crystal & symmetry & case & functional & remark & isotropic hyperfine parameter a(⁶⁹Ga) [MHz] & axial hyperfine coupling constant b of ⁶⁹Ga (with A∥ = a + 2b) [MHz] \\
\hline
wurtzite GaN & P63mc & B on Ga's site next to Ca on Ga's site, charge 0, spin 1/2, about Cs symmetry, nucleus: Ga with 4 N at 1.95 Å, 3.46 Å from the atom with the most spin & r2SCAN on HSE06 geometries & the isotropic part lacks core polarization; in a test radical the isotropic part was over 25% off the all-electron value & -11.9 & 0.55 \\
beta-gallia & - & Fe-Mg pair (Fe$_{\mathrm{Ga}}$–Mg$_{\mathrm{Ga}}$), charge 0, spin 2, on the Ga site with 6 O at a mean 2.00 Å and the Ga site with 6 O at a mean 2.00 Å, about C1 symmetry, nucleus: Ga with 6 O at 1.92 to 2.11 Å, 3.06 Å from the atom with the most spin & PBEsol on HSE06 geometries & the isotropic part lacks core polarization & 8.54 & 0.92 \\